With r2SCAN+rVV10, we obtain for Pt2Sb3Sr3 (Cmcm) a dNN(Pt–Sb) of 2.68 angstrom, a dNN(Sr–Pt) of 3.26 angstrom and a dNN(Sr–Sb) of 3.27 angstrom.

Calculations on Ag2BaCrS4 (I222) with DFT-r2SCAN yield an elastic modulus c11 of 86.2 GPa, an elastic modulus c12 of 41.6 GPa, an elastic modulus c13 of 32.8 GPa, an elastic modulus c22 of 53.1 GPa, an elastic modulus c23 of 26.8 GPa and an elastic modulus c33 of 59.9 GPa.

With r2SCAN+U, we obtain for Ag5F12Fe2 (C2/m) an electric field gradient Vzz at Fe of -8.52 ×10²¹ V/m² and a η of the EFG at Fe of 0.72.

With DFT-r2SCAN, we obtain for Al16Ni7Zr6 (Fm-3m) a CIE 1976 lightness of 79, a CIELAB a* of -2, a CIE b* of 2 and a CIELAB chroma C* of 3.

Calculations on Mg11PtY (C2/m) with DFT-r2SCAN yield a bare intraband plasma frequency ħω_p of 4.63 eV, a lowest unscreened intraband plasma energy over electric-field directions of 4.49 eV, an energy of the lowest-lying plasmon of 11.21 eV, a negative of the ratio of the real to the imaginary part of the permittivity at 633 nm of 0.82, a solar absorptance of an opaque sample of 26 % and a T_lum (film thickness 10 nm) of 22 %.

With r2SCAN+U, we obtain for Tutton salt Cs2Co(SO4)2·6H2O a dNN(H–O) of 0.98 angstrom, a dNN(S–O) of 1.48 angstrom, a dNN(Co–O) of 2.08 angstrom and a dNN(Cs–O) of 3.06 angstrom.

Calculations on CoAl5 (Pmma) with DFT-r2SCAN yield an optical reflectivity R at 450 nm of 65 %, an optical reflectivity R at 550 nm of 61 %, an optical reflectivity R at 633 nm of 62 % and an optical reflectivity R at 650 nm of 62 %.

Calculations on RuY4Zn (F-43m) with DFT-r2SCAN yield a cell volume per atom of 25 A^3/atom.

With r2SCAN+U, we obtain for AsNa3Ni3O8 (P-1) a heat of formation of -1.5 eV/atom.

With r2SCAN+rVV10, we obtain for As2BaSrZn (Cmc2_1) an occupation n_4p per As atom of 4.8 and an occupied As 4p band center relative to the valence band maximum of -1.69 eV.

With DFT-r2SCAN, we obtain for B6TaV4 (Cmmm) a N(EF) of 0.32 per eV per atom.

Calculations on NiPt3 (Imm2) with DFT-r2SCAN yield an optical reflectivity R at 450 nm of 62 %, an optical reflectivity R at 550 nm of 67 %, an optical reflectivity R at 633 nm of 71 % and an optical reflectivity R at 650 nm of 72 %.

With DFT-r2SCAN, we obtain for AgBa2O6Ta (Fm-3m) a bulk modulus of 138 GPa.

Calculations on BiIn6Zn (C2/m) with DFT-r2SCAN yield a CIE 1976 lightness of 94, a CIELAB a* of 0.00, a CIE b* of -1 and a CIELAB chroma C* of 1.

With r2SCAN+rVV10, we obtain for BaNSnSr2 (P4/mmm) an unsigned quadrupole coupling constant (QCC) of Sr of 116 MHz, a frequency of the uppermost Sr NQR line of 19.4 MHz, an electric field gradient Vzz at Sn of -2.76 ×10²¹ V/m², a η of the EFG at Sn of 0.00, an electric field gradient Vzz at N of 2.74 ×10²¹ V/m² and a η of the EFG at N of 0.00.

Calculations on Br5K2MgRb (Immm) with r2SCAN with spin–orbit coupling yield a VB spin splitting of 0.00 meV, a valence-band spin-splitting strength αv of 0.00 eV Å, an energy separation of the spin-split conduction bands of 0.00 meV and a spin-splitting coefficient αCB of 0.00 eV Å.

Calculations on InS4Sc6 (Cmcm) with DFT-r2SCAN yield a bulk modulus of 92 GPa.

Calculations on CrFeP2 (Pmc2_1) with DFT-r2SCAN yield a worst-axis ρ0λ of 455 ×10⁻¹⁶ Ω m².

Calculations on S4SrY2 (Fd-3m) with r2SCAN+rVV10 yield an electron effective mass m* of 0.57 m₀.

Calculations on MgZn2-type Os2Tb with DFT-r2SCAN yield a Fermi-level DOS projected onto Tb 5d orbitals (per eV per Tb atom) of 0.41 and a Fermi-level DOS projected onto Os 5d orbitals (per eV per Os atom) of 1.17.

With DFT-r2SCAN, we obtain for MgPt3(SO4)6 (R3) a dNN(S–O) of 1.45 angstrom, a dNN(Pt–O) of 1.99 angstrom and a dNN(Mg–O) of 2.09 angstrom.

With DFT-r2SCAN, we obtain for Ag2BaO2 (I4_1/amd) an electric field gradient Vzz at Ag of -21.6 ×10²¹ V/m², a η of the EFG at Ag of 0.47, an electric field gradient Vzz at Ba of -13.8 ×10²¹ V/m², a η of the EFG at Ba of 0.00, an unsigned quadrupole coupling constant (QCC) of Ba of 78.8 MHz and a frequency of the uppermost Ba NQR line of 39.4 MHz.

With DFT-r2SCAN, we obtain for Y5Ga2Sn (I4/mcm) a Curie–Weiss temperature of 24 K.

Calculations on CuGaPdTi (F-43m) with DFT-r2SCAN yield a bare intraband plasma frequency ħω_p of 3.25 eV, an energy of the lowest-lying plasmon of 14.52 eV, a threshold photon energy ħω_ib for interband absorption of 0.45 eV, a solar absorptance of an opaque sample of 49 %, a T_lum (film thickness 10 nm) of 33 % and an average interband ε₂ between 800 and 2500 nm of 30.

Calculations on CdCl2Cs2F2 (I4/mmm) with r2SCAN+rVV10 yield an electron effective mass m* of 0.49 m₀.

With GW (G0W0@r2SCAN), we obtain for BaBiO(BO3) (Pnma) a calculated Eg of 5.7 eV.

Calculations on TlCu4F7 (Immm) with r2SCAN+U yield a dNN(Cu–F) of 1.91 angstrom and a dNN(Tl–F) of 2.91 angstrom.

With DFT-HSE06, we obtain for C9H10NO9Tb (P-1) (remark: 4f levels left out) a calculated minimum direct energy gap of 3.77 eV.

With DFT-r2SCAN, we obtain for Ag2In3Y3 (P-62m) an interband contribution to ε2 at 3 eV of 13 and an interband contribution to ε2 at 5 eV of 5.0.

With DFT-r2SCAN, we obtain for Ag2In3Mg4 (P-1) an electric field gradient Vzz at Ag of 0.66 ×10²¹ V/m² and a η of the EFG at Ag of 0.85.

Calculations on AgSi2Sr3 (Pnma) with DFT-r2SCAN yield a dNN(Ag–Si) of 2.64 angstrom and a dNN(Sr–Ag) of 3.20 angstrom.

With DFT-r2SCAN, we obtain for CNS2Ti4 (P-3m1) a dNN(Ti–N) of 2.12 angstrom, a dNN(Ti–C) of 2.15 angstrom and a dNN(Ti–S) of 2.51 angstrom.